Computed values

Crystal, Symmetry, Theory, EC − EF at the n-type dopability limit [eV]
C20H10F2N2O2, #2, r2SCAN+rVV10 with HSE06 band edges, 1.37